DFT results

| Compound | Symmetry | Theory | Remark | Result |
|---|---|---|---|---|
| MgCdCo$_{2}$O$_{4}$ | R3m | SevenNet-l3i5 (machine-learned potential) | not the ground state | G$_{Hill}$ 27.42 GPa; E$_{VRH}$ 76.14 GPa; stiffness matrix element C11 153.4 GPa; stiffness matrix element C12 83.14 GPa; stiffness matrix element C13 87.55 GPa; stiffness matrix element C33 214.7 GPa |
| BaCdOSe | P6$_{3}$mc | PET-OMAD-S+D3(BJ) (machine-learned potential) | - | G$_{Hill}$ 21.89 GPa; E$_{VRH}$ 57.90 GPa; stiffness matrix element C11 93.87 GPa; stiffness matrix element C12 54.50 GPa; stiffness matrix element C13 36.40 GPa; stiffness matrix element C33 64.57 GPa |
| HfGeO4 | P-421m | PET-OMAD-S (machine-learned potential) | - | G$_{Hill}$ 110.7 GPa; E$_{VRH}$ 283.7 GPa; stiffness matrix element C11 275.1 GPa; stiffness matrix element C12 177.5 GPa; stiffness matrix element C13 152.6 GPa; stiffness matrix element C33 464.2 GPa |
| Ba$_{2}$MgAu | Amm2 | MACE-MPA-0 (machine-learned potential) | - | G$_{Hill}$ 8.89 GPa; E$_{VRH}$ 23.17 GPa; isotropic Poisson ratio (VRH) 0.303; longitudinal sound speed in the polycrystalline material 2.410 km/s; v$_{t}$ (polycrystal) 1.281 km/s; Debye temperature from elastic wave velocities 126.7 K |
| Ba$_{4}$CaSe$_{5}$ | R$\bar{3}$m | MACE-MPA-0 (machine-learned potential) | - | G$_{Hill}$ 23.47 GPa; E$_{VRH}$ 59.02 GPa; stiffness matrix element C11 70.02 GPa; stiffness matrix element C12 24.61 GPa; stiffness matrix element C13 27.84 GPa; stiffness matrix element C33 64.42 GPa |
| Ba$_{2}$Sn$_{3}$PbO$_{6}$ | P1 | MACE-MPA-0 (machine-learned potential) | - | G$_{Hill}$ 14.31 GPa; E$_{VRH}$ 36.70 GPa; highest Γ-point phonon frequency of the simulation cell 525.8 1/cm; energy of mixing ΔE$_{mix}$ (reference states: BaSn$_{2}$O$_{3}$ and BaPb$_{2}$O$_{3}$, both in space group C2/c) -8.753 meV/atom; isotropic Poisson ratio (VRH) 0.282; longitudinal sound speed in the polycrystalline material 2.867 km/s |
| TaW$_{3}$ | Immm | SevenNet-0 (machine-learned potential) | - | G$_{Hill}$ 58.50 GPa; E$_{VRH}$ 164.8 GPa; isotropic Poisson ratio (VRH) 0.409; longitudinal sound speed in the polycrystalline material 4.558 km/s; v$_{t}$ (polycrystal) 1.788 km/s; Debye temperature from elastic wave velocities 236.4 K |
| Lu$_{2}$ZrO$_{5}$ | C2/c | SevenNet-l3i5 (machine-learned potential) | - | G$_{Hill}$ 62.93 GPa; E$_{VRH}$ 166.3 GPa; isotropic Poisson ratio (VRH) 0.322; longitudinal sound speed in the polycrystalline material 5.554 km/s; v$_{t}$ (polycrystal) 2.848 km/s; Debye temperature from elastic wave velocities 394.6 K |
| Ba2Co2RhAuB4 | C222 | PET-OMat-S (machine-learned potential) | - | G$_{Hill}$ 54.49 GPa; E$_{VRH}$ 135.4 GPa; isotropic Poisson ratio (VRH) 0.243; longitudinal sound speed in the polycrystalline material 4.705 km/s; v$_{t}$ (polycrystal) 2.742 km/s; Debye temperature from elastic wave velocities 353.2 K |
| Ba3CaSi8 | R32 | DFT (PBEsol) | - | G$_{Hill}$ 33.46 GPa; E$_{VRH}$ 84.55 GPa; highest Γ-point phonon frequency of the simulation cell 411.0 1/cm; energy of mixing ΔE$_{mix}$ (reference states: BaSi$_{2}$ and CaSi$_{2}$, both in space group P4332) 2.335 meV/atom; isotropic Poisson ratio (VRH) 0.263; longitudinal sound speed in the polycrystalline material 5.134 km/s |
| Pd2AlSn3 | Pn-3m | HSE06 hybrid DFT | - | G$_{Hill}$ 27.52 GPa; E$_{VRH}$ 75.26 GPa; highest Γ-point phonon frequency of the simulation cell 190.3 1/cm; isotropic Poisson ratio (VRH) 0.367; longitudinal sound speed in the polycrystalline material 4.100 km/s; v$_{t}$ (polycrystal) 1.878 km/s |
| Mg$_{2}$CdZnO$_{4}$ | P$\bar{4}$m2 | MACE-MPA-0 (machine-learned potential) | - | G$_{Hill}$ 35.42 GPa; E$_{VRH}$ 95.49 GPa; stiffness matrix element C11 169.8 GPa; stiffness matrix element C12 52.33 GPa; stiffness matrix element C13 92.34 GPa; stiffness matrix element C33 128.2 GPa |
| chalcopyrite MgSnAs2 | I-42d | PET-OMAD-S (machine-learned potential) | - | G$_{Hill}$ 20.44 GPa; E$_{VRH}$ 53.81 GPa; stiffness matrix element C11 65.92 GPa; stiffness matrix element C12 40.11 GPa; stiffness matrix element C13 40.43 GPa; stiffness matrix element C33 65.83 GPa |
| InGa$_{3}$AsSb$_{3}$ | Pm | PET-MAD-S 1.6 (machine-learned potential) | - | G$_{Hill}$ 27.59 GPa; E$_{VRH}$ 69.70 GPa; highest Γ-point phonon frequency of the simulation cell 224.4 1/cm; isotropic Poisson ratio (VRH) 0.263; empirically estimated Vickers hardness 4.166 GPa; longitudinal sound speed in the polycrystalline material 3.951 km/s |
| Mg2LaYZn4In2 | C222 | PET-OMat-S (machine-learned potential) | - | G$_{Hill}$ 24.77 GPa; E$_{VRH}$ 64.93 GPa; highest Γ-point phonon frequency of the simulation cell 252.5 1/cm; energy of mixing ΔE$_{mix}$ (reference states: MgLaZn$_{2}$In and MgYZn$_{2}$In, both in space group I$\bar{4}$m2) 0.621 meV/atom; isotropic Poisson ratio (VRH) 0.310; longitudinal sound speed in the polycrystalline material 3.952 km/s |
| MgHg2Se2Te | Imm2 | DFT (PBEsol) | - | G$_{Hill}$ 13.41 GPa; E$_{VRH}$ 36.65 GPa; isotropic Poisson ratio (VRH) 0.366; longitudinal sound speed in the polycrystalline material 3.108 km/s; v$_{t}$ (polycrystal) 1.429 km/s; Debye temperature from elastic wave velocities 154.3 K |